Relaxed structures from a DFT study of interstitial Al at the C core of the 90° Shockley partial in SiC (F-43m)

They can include metastable forms and reference structures, such as a clean host or a free molecule. Learned potentials proposed many of the starting structures, and made any amorphous part.

The defect in the dipole's cell (AlC288Si288, charge -1), relaxed in r2SCAN:
577
Lattice="15.0888 -15.1411 0.0158 16.9147 15.1411 -0.0209 0 0 12.3218" pbc="T T T"
C 15.723 -12.929 0.017
Si 17.467 -12.285 0.017
C 12.057 -10.426 0.014
C 17.399 -10.399 0.011
Si 13.837 -9.787 0.014
C 8.438 -7.9 0.016
C 13.816 -7.891 0.01
Si 10.235 -7.255 0.007
Si 15.599 -7.261 0.01
C 15.622 -5.372 0.01
C 20.903 -5.391 0.004
Si 22.671 -4.784 0.011
Si 6.602 -4.702 0.013
Si 12.077 -4.723 0.005
Si 17.405 -4.743 0.008
C 17.478 -2.859 0.012
C 22.679 -2.933 0.004
C 27.878 -2.915 0.031
C 6.53 -2.808 0.009
C 12.174 -2.829 0.004
Si 24.414 -2.276 0.045
Si 2.891 -2.197 0.015
Si 14.006 -2.202 0.007
Si 19.259 -2.237 0.011
C 24.407 -0.437 0.021
C 2.646 -0.309 0.038
C 14.255 -0.318 0.008
C 19.384 -0.347 0.038
C 29.479 -0.335 0.005
Si 21.16 0.227 0.036
Si 0.844 0.318 0.014
Si 16.047 0.317 0.003
Si 6.061 0.364 0.02
C 27.279 2.138 0.003
C 16.258 2.206 0.003
C 11.065 2.353 -0.005
Si 18.061 2.835 0.003
Si 29.054 2.814 -0.001
Si 12.816 2.905 0.001
C 18.145 4.728 0.001
C 23.535 4.672 0.017
C 12.863 4.771 0.004
Si 19.942 5.348 0.004
Si 25.351 5.305 0.009
Si 14.626 5.381 0.001
C 19.965 7.247 0.001
C 9.341 7.26 -0.009
C 14.639 7.257 0.002
Si 11.104 7.878 0.011
Si 16.403 7.889 -0.002
Si 21.754 7.88 0.004
C 11.086 9.742 0.028
C 16.374 9.773 -0.004
C 21.734 9.782 -0.004
Si 12.84 10.37 0.012
Si 18.136 10.407 -0.006
C 18.051 12.295 -0.01
Si 14.504 12.914 0.001
Si 27.68 0.239 0.076
Si 10.9 0.508 0.141
Si 23.53 2.756 0.068
Si 8.807 0.513 1.171
C 20.037 -10.361 1.533
C 11.126 -7.897 1.55
C 16.488 -7.886 1.549
C 21.779 -7.87 1.537
Si 18.257 -7.251 1.546
Si 23.55 -7.268 1.544
C 18.275 -5.372 1.547
C 23.542 -5.42 1.545
C 7.548 -5.307 1.548
Si 20.05 -4.755 1.545
Si 9.361 -4.669 1.511
C 20.108 -2.877 1.545
C 9.402 -2.737 1.452
Si 21.884 -2.278 1.547
Si 11.321 -2.154 1.531
C 22.058 -0.394 1.52
C 26.908 -0.428 1.538
C 3.272 2.23 1.539
C 13.634 2.221 1.543
C 18.924 2.198 1.548
C 8.446 2.328 1.47
Si 4.99 2.91 1.52
Si 15.411 2.85 1.545
Si 10.195 2.958 1.526
C 26.247 4.641 1.541
C 15.489 4.736 1.541
C 20.834 4.705 1.544
C 10.218 4.807 1.537
Si 6.701 5.415 1.509
Si 11.986 5.395 1.54
Si 17.269 5.367 1.541
C 22.664 7.242 1.546
C 11.989 7.258 1.546
C 17.292 7.257 1.539
Si 13.752 7.88 1.543
Si 19.071 7.888 1.539
C 13.728 9.749 1.546
C 19.049 9.783 1.536
Si 15.475 10.398 1.538
Si 20.827 10.427 1.536
C 15.403 12.279 1.536
Si 17.137 12.929 1.534
C 16.955 14.82 1.538
C 13.074 -12.938 1.558
Si 14.829 -12.298 1.558
C 14.746 -10.407 1.553
Si 11.133 -9.819 1.557
Si 16.51 -9.772 1.551
Si 12.924 -7.261 1.552
Si 7.543 -7.244 1.559
C 12.952 -5.358 1.552
Si 25.286 -4.761 1.582
Si 14.754 -4.735 1.552
C 25.242 -2.884 1.618
C 3.839 -2.816 1.559
C 14.843 -2.842 1.558
Si 16.65 -2.209 1.557
Si 26.981 -2.224 1.568
Si 5.619 -2.146 1.571
C 5.356 -0.256 1.618
C 11.734 -0.301 1.592
C 16.836 -0.32 1.567
Si 3.502 0.344 1.57
Si 13.473 0.329 1.565
Si 18.628 0.31 1.572
Si 30.252 0.305 1.554
C 24.389 2.088 1.614
Si 26.292 2.673 1.559
Si 20.77 2.8 1.553
Si 22.647 5.317 1.565
Si 23.914 0.208 1.675
C 9.08 -0.277 2.893
Si 8.594 -2.106 3.024
Si 21.312 0.259 3.049
Si 27.59 0.264 3.017
Si 7.58 2.958 3.019
C 7.582 4.813 3.044
C 15.734 -12.926 3.099
Si 17.478 -12.283 3.099
C 12.067 -10.417 3.095
C 17.404 -10.399 3.091
Si 13.844 -9.78 3.092
Si 19.155 -9.754 3.084
C 8.44 -7.895 3.095
C 13.825 -7.885 3.09
C 19.133 -7.883 3.084
Si 15.606 -7.255 3.089
Si 20.897 -7.263 3.08
Si 10.233 -7.24 3.086
C 15.635 -5.366 3.089
C 20.9 -5.409 3.083
C 10.249 -5.309 3.074
Si 22.669 -4.83 3.082
Si 12.069 -4.708 3.091
Si 17.42 -4.734 3.088
Si 6.653 -4.644 3.094
C 22.672 -3.01 3.076
C 27.873 -2.903 3.094
C 12.144 -2.808 3.102
C 17.509 -2.848 3.089
C 6.651 -2.675 3.094
Si 2.887 -2.199 3.095
Si 13.995 -2.192 3.101
Si 19.301 -2.223 3.087
C 2.661 -0.307 3.098
C 14.246 -0.307 3.129
C 19.496 -0.335 3.086
C 29.438 -0.326 3.093
Si 0.867 0.321 3.09
Si 16.042 0.326 3.114
Si 10.847 0.351 3.093
C 11.006 2.243 3.061
C 16.261 2.214 3.088
C 21.645 2.151 3.099
C 27.295 2.17 3.083
C 5.827 2.358 3.073
Si 18.064 2.847 3.087
Si 29.062 2.824 3.075
Si 12.779 2.862 3.077
C 12.841 4.742 3.079
C 18.148 4.738 3.082
C 23.546 4.663 3.114
Si 25.356 5.31 3.082
Si 9.343 5.417 3.072
Si 14.614 5.367 3.08
Si 19.948 5.356 3.083
C 14.632 7.245 3.08
C 9.339 7.271 3.076
C 19.976 7.261 3.079
Si 11.105 7.88 3.082
Si 16.399 7.883 3.079
Si 21.77 7.9 3.081
C 11.088 9.739 3.091
C 16.373 9.767 3.077
C 21.766 9.823 3.075
Si 12.838 10.378 3.083
Si 18.135 10.404 3.076
C 18.051 12.292 3.072
Si 14.497 12.925 3.071
Si 24.361 -2.315 3.207
Si 6.025 0.507 3.22
Si 23.541 2.724 3.158
C 23.869 -0.508 3.647
Si 8.109 0.518 4.255
C 22.317 -0.493 4.411
C 26.821 -0.375 4.542
C 13.075 -12.933 4.641
Si 14.832 -12.296 4.64
C 14.748 -10.404 4.634
C 20.036 -10.356 4.634
Si 11.157 -9.784 4.632
Si 16.513 -9.769 4.632
C 11.141 -7.874 4.626
C 16.492 -7.882 4.629
C 21.78 -7.869 4.621
Si 23.549 -7.265 4.634
Si 7.543 -7.241 4.635
Si 12.934 -7.249 4.628
Si 18.261 -7.247 4.625
C 12.964 -5.353 4.626
C 18.284 -5.369 4.626
C 23.547 -5.413 4.637
C 7.548 -5.308 4.634
Si 20.061 -4.756 4.623
Si 9.359 -4.669 4.625
Si 14.766 -4.729 4.629
C 20.133 -2.884 4.623
C 3.824 -2.835 4.628
C 14.865 -2.84 4.63
C 9.394 -2.738 4.622
Si 21.916 -2.318 4.604
Si 26.99 -2.264 4.61
Si 16.677 -2.203 4.63
Si 5.586 -2.147 4.632
C 16.901 -0.316 4.634
Si 18.71 0.315 4.622
Si 30.247 0.312 4.613
C 3.267 2.231 4.629
C 13.618 2.227 4.624
C 18.931 2.207 4.623
C 8.438 2.329 4.553
Si 20.766 2.816 4.619
Si 26.368 2.801 4.627
Si 4.986 2.917 4.625
Si 10.19 2.914 4.6
Si 15.404 2.853 4.622
C 15.485 4.739 4.622
C 20.833 4.718 4.624
C 26.288 4.71 4.621
C 10.213 4.781 4.608
Si 22.646 5.333 4.633
Si 6.702 5.413 4.596
Si 11.98 5.386 4.619
Si 17.267 5.369 4.621
C 11.986 7.251 4.621
C 17.29 7.256 4.619
C 22.663 7.253 4.623
Si 13.751 7.873 4.619
Si 19.07 7.884 4.619
C 13.728 9.741 4.616
C 19.046 9.776 4.615
Si 15.475 10.396 4.615
Si 20.822 10.418 4.614
C 15.402 12.279 4.609
Si 17.14 12.93 4.613
C 16.966 14.824 4.617
Si 25.307 -4.804 4.655
C 25.292 -2.957 4.684
Si 11.276 -2.154 4.656
C 5.184 -0.283 4.687
C 11.542 -0.266 4.701
Si 3.445 0.336 4.655
Si 13.396 0.345 4.656
C 24.578 2.137 4.7
Si 25.05 0.248 4.85
C 7.834 -0.282 5.962
Si 8.319 -2.138 6.097
C 19.612 -0.333 6.112
C 29.414 -0.34 6.141
Si 21.516 0.261 6.065
Si 27.612 0.255 6.078
C 21.687 2.161 6.131
C 5.88 2.261 6.149
Si 7.59 2.945 6.106
C 7.58 4.801 6.13
Si 9.344 5.403 6.148
Si 14.498 12.905 6.143
C 15.733 -12.924 6.183
Si 17.474 -12.28 6.181
C 12.064 -10.414 6.175
C 17.405 -10.392 6.173
Si 13.844 -9.778 6.174
Si 19.155 -9.733 6.166
C 8.443 -7.886 6.177
C 13.825 -7.882 6.171
C 19.14 -7.861 6.166
Si 15.609 -7.251 6.17
Si 10.24 -7.245 6.166
Si 20.909 -7.24 6.163
C 15.639 -5.361 6.17
C 20.928 -5.369 6.167
C 10.266 -5.332 6.153
Si 22.704 -4.766 6.178
Si 6.602 -4.699 6.173
Si 12.081 -4.717 6.165
Si 17.428 -4.729 6.167
C 22.76 -2.886 6.178
C 27.874 -2.922 6.151
C 6.531 -2.807 6.171
C 12.176 -2.824 6.164
C 17.526 -2.841 6.166
Si 2.896 -2.198 6.179
Si 14.009 -2.196 6.166
Si 19.332 -2.216 6.157
C 2.659 -0.309 6.207
C 14.255 -0.311 6.165
Si 0.864 0.322 6.183
Si 16.048 0.326 6.153
Si 6.063 0.364 6.182
C 16.258 2.215 6.161
C 27.292 2.156 6.165
C 11.062 2.355 6.156
Si 18.063 2.847 6.156
Si 23.554 2.76 6.179
Si 29.065 2.827 6.16
Si 12.813 2.909 6.162
C 18.145 4.736 6.161
C 23.549 4.685 6.168
C 12.861 4.775 6.162
Si 25.356 5.325 6.158
Si 14.624 5.383 6.162
Si 19.944 5.351 6.162
C 19.967 7.249 6.162
C 9.339 7.258 6.157
C 14.638 7.256 6.161
Si 11.107 7.863 6.166
Si 16.403 7.888 6.159
Si 21.755 7.884 6.161
C 11.09 9.718 6.179
C 16.376 9.77 6.156
C 21.735 9.785 6.156
Si 12.84 10.356 6.151
Si 18.139 10.405 6.156
C 18.057 12.292 6.153
Si 24.545 -2.314 6.276
Si 10.895 0.51 6.304
C 25.092 -0.496 6.634
Si 8.806 0.514 7.334
C 26.645 -0.507 7.453
C 9.403 -2.735 7.614
Si 18.695 0.31 7.642
C 8.445 2.328 7.632
C 13.073 -12.938 7.715
Si 14.831 -12.295 7.719
C 14.746 -10.405 7.715
C 20.037 -10.358 7.695
Si 11.136 -9.81 7.714
Si 16.513 -9.768 7.713
C 11.129 -7.891 7.71
C 16.493 -7.881 7.71
C 21.778 -7.867 7.7
Si 12.927 -7.257 7.711
Si 23.545 -7.269 7.712
Si 7.544 -7.238 7.718
Si 18.264 -7.242 7.708
C 12.956 -5.355 7.711
C 18.29 -5.361 7.708
C 23.541 -5.418 7.722
C 7.549 -5.304 7.71
Si 9.363 -4.666 7.672
Si 14.759 -4.731 7.709
Si 20.069 -4.737 7.708
C 20.149 -2.856 7.705
C 3.841 -2.818 7.722
C 14.854 -2.838 7.709
Si 26.987 -2.339 7.689
Si 11.322 -2.152 7.69
Si 16.667 -2.204 7.698
Si 21.937 -2.242 7.714
Si 5.621 -2.146 7.734
C 22.185 -0.36 7.68
C 16.877 -0.317 7.679
Si 3.509 0.345 7.735
Si 13.472 0.331 7.721
Si 30.228 0.308 7.674
C 3.276 2.232 7.702
C 13.633 2.224 7.703
C 18.94 2.199 7.686
Si 26.284 2.717 7.697
Si 20.784 2.796 7.684
Si 4.992 2.912 7.682
Si 15.411 2.853 7.703
Si 10.195 2.957 7.688
C 15.488 4.739 7.703
C 20.84 4.703 7.699
C 26.251 4.66 7.697
C 10.217 4.805 7.699
Si 22.648 5.33 7.706
Si 6.701 5.417 7.672
Si 11.986 5.391 7.703
Si 17.269 5.368 7.702
C 11.989 7.252 7.708
C 17.291 7.257 7.702
C 22.665 7.25 7.702
Si 13.751 7.875 7.701
Si 19.072 7.887 7.7
C 13.726 9.746 7.698
C 19.049 9.782 7.699
Si 15.475 10.393 7.694
Si 20.827 10.426 7.697
C 15.399 12.274 7.684
Si 17.134 12.927 7.688
C 16.936 14.819 7.685
Si 25.303 -4.835 7.754
C 25.289 -3.011 7.808
C 5.361 -0.256 7.782
C 11.734 -0.299 7.752
C 24.393 2.134 7.753
Si 24.024 0.252 7.908
C 9.082 -0.277 9.056
Si 27.496 0.231 9.107
Si 19.156 -9.75 9.245
C 19.136 -7.876 9.247
Si 15.602 -7.26 9.249
Si 10.233 -7.241 9.246
Si 20.902 -7.25 9.243
C 15.629 -5.37 9.247
C 10.249 -5.311 9.234
Si 17.414 -4.738 9.245
C 17.496 -2.853 9.239
C 27.877 -2.915 9.243
Si 19.282 -2.228 9.234
Si 8.595 -2.106 9.186
C 19.429 -0.339 9.186
C 29.361 -0.342 9.165
Si 21.219 0.249 9.179
Si 0.855 0.321 9.239
Si 16.061 0.321 9.244
C 27.248 2.131 9.222
C 11.007 2.242 9.223
C 16.267 2.209 9.24
C 5.828 2.357 9.234
Si 18.07 2.835 9.234
Si 29.045 2.802 9.229
Si 12.78 2.861 9.239
Si 7.58 2.958 9.181
C 12.841 4.742 9.243
C 18.152 4.73 9.239
C 7.582 4.812 9.206
Si 25.352 5.316 9.24
Si 9.343 5.414 9.234
Si 14.614 5.367 9.243
Si 19.95 5.351 9.24
C 14.63 7.247 9.243
C 9.339 7.266 9.24
C 19.976 7.257 9.239
Si 16.398 7.883 9.241
Si 21.77 7.898 9.242
C 16.369 9.768 9.237
C 21.766 9.822 9.237
Si 12.84 10.355 9.241
Si 18.133 10.403 9.236
C 18.046 12.291 9.23
Si 14.497 12.91 9.214
C 15.732 -12.927 9.257
Si 17.477 -12.283 9.26
C 12.051 -10.435 9.253
C 17.403 -10.398 9.252
Si 13.835 -9.79 9.253
C 8.44 -7.895 9.257
C 13.818 -7.894 9.25
C 20.909 -5.386 9.25
Si 22.677 -4.781 9.259
Si 12.069 -4.709 9.25
Si 6.653 -4.645 9.256
C 22.697 -2.925 9.269
C 12.146 -2.809 9.259
C 6.651 -2.676 9.257
Si 24.44 -2.292 9.337
Si 2.883 -2.2 9.254
Si 13.998 -2.193 9.252
C 2.653 -0.308 9.254
C 14.259 -0.308 9.273
Si 10.849 0.35 9.254
C 21.643 2.145 9.26
Si 23.527 2.784 9.268
C 23.535 4.69 9.266
Si 11.109 7.861 9.254
C 11.097 9.709 9.27
Si 6.026 0.507 9.383
C 24.448 -0.449 9.504
Si 8.109 0.518 10.418
Si 30.2 0.3 10.749
C 8.439 2.329 10.715
C 13.055 -12.946 10.789
Si 14.82 -12.306 10.795
C 14.738 -10.415 10.794
C 20.035 -10.357 10.794
Si 11.145 -9.805 10.794
Si 16.505 -9.777 10.793
C 11.131 -7.891 10.786
C 16.482 -7.892 10.79
C 21.779 -7.867 10.782
Si 12.926 -7.26 10.789
Si 18.25 -7.257 10.787
Si 23.548 -7.26 10.792
Si 7.541 -7.246 10.798
C 12.956 -5.362 10.786
C 18.261 -5.384 10.788
C 23.545 -5.405 10.797
C 7.547 -5.312 10.795
Si 20.03 -4.767 10.788
Si 25.306 -4.797 10.822
Si 9.359 -4.671 10.786
Si 14.756 -4.737 10.787
C 20.063 -2.909 10.787
C 25.3 -2.945 10.849
C 3.821 -2.836 10.788
C 14.852 -2.848 10.787
C 9.395 -2.74 10.782
Si 21.818 -2.3 10.793
Si 27.035 -2.321 10.808
Si 11.279 -2.156 10.815
Si 16.658 -2.212 10.783
Si 5.583 -2.148 10.793
C 21.676 -0.482 10.772
C 27.083 -0.448 10.776
C 5.179 -0.284 10.846
C 16.871 -0.327 10.782
Si 3.438 0.335 10.813
Si 13.409 0.34 10.811
Si 18.66 0.3 10.771
C 24.487 2.117 10.836
C 3.265 2.23 10.789
C 13.623 2.223 10.783
C 18.923 2.192 10.781
Si 15.41 2.846 10.78
Si 20.748 2.808 10.785
Si 26.336 2.761 10.792
Si 4.985 2.916 10.785
Si 10.192 2.913 10.761
C 15.487 4.733 10.782
C 20.829 4.71 10.786
C 26.265 4.675 10.78
C 10.215 4.779 10.769
Si 22.637 5.332 10.798
Si 6.702 5.414 10.756
Si 11.982 5.383 10.785
Si 17.269 5.362 10.78
C 11.987 7.248 10.793
C 22.661 7.249 10.787
C 17.29 7.252 10.78
Si 13.75 7.876 10.785
Si 19.07 7.882 10.78
C 13.724 9.747 10.786
C 19.044 9.775 10.775
Si 15.472 10.399 10.777
Si 20.82 10.416 10.776
C 15.393 12.285 10.768
Si 17.132 12.93 10.768
C 16.936 14.822 10.751
C 11.552 -0.269 10.859
Si 25.424 0.074 10.931
Al 23.276 0.376 10.895
C 7.832 -0.283 12.123
Si 19.149 -9.741 12.327
C 19.131 -7.872 12.327
Si 20.899 -7.252 12.323
C 10.262 -5.339 12.314
Si 8.319 -2.14 12.257
C 21.636 2.127 12.31
C 5.88 2.26 12.309
Si 7.59 2.945 12.266
C 7.581 4.801 12.29
Si 9.345 5.405 12.307
